r2SCAN meta-GGA predicts that Sr2ZrTiN4 [P4mm] (remark: without LO-TO splitting) has a highest zone-center phonon frequency of 808 cm⁻¹.
MACE-MPA-0 (machine-learned potential) gives Sc₆Bi₂SbS₃ [C2/m, no. 12] a volume of 21.7 Å³ per atom.
EAM (force field) gives ZrFeCo₄ [F-43m, no. 216] an energy of mixing from ZrCo5 and ZrFe5 in the F-43m structure of -42.23 meV/atom, a Poisson's ratio (Hill average) of 0.335, a longitudinal speed of sound in a polycrystal of 5.865 km/s, a transverse speed of sound in a polycrystal of 2.920 km/s and an elastic Debye temperature of 419.8 K.
MACE-MPA-0 (machine-learned potential) predicts that LaAgSb [P6₃/mmc, no. 194] has a bulk modulus of 59 GPa.
r2SCAN-L gives SrAgGe3 [I4mm] (remark: doubtful: it includes the strain energy of another functional's geometry) a formation energy of -0.24 eV per atom.
HSE06 hybrid DFT predicts that C15 NbCo₂ (+3% (001) biaxial strain) has a lowest optical phonon at the zone centre (negative if imaginary) of -95.72 cm⁻¹.
r2SCAN meta-GGA predicts that ZrNiCuZn [F-43m, no. 216] has a formation energy of -0.30 eV per atom.
r2SCAN meta-GGA predicts that Zn₂Hg₂SSe₂Te [Pmm2, no. 25] has a volume of 26.4 Å³ per atom.
PBE0 gives SrCaNI [P-3m1, no. 164] a calculated smallest direct gap of 3.879 eV.
AM05 gives Mn₄Rh₄BiSb₃ [P-43m, no. 215] a density of states within about 0.4 eV of the Fermi level of 0.679 states/eV per atom, a spin polarisation near the Fermi level of 8.80 % and a largest spin moment on one atom of 3.630 μB.
DFT-LDA gives NiAuSn [I4/mmm] a volume of 16.6 Å³ per atom.
HSE06 hybrid DFT gives Sr₂Ca₂Mg₂AsP₃ [Cm, no. 8] (+0.75% [001]/[010] shear strain) (remark: without LO-TO splitting) a highest zone-center phonon frequency of 344 cm⁻¹.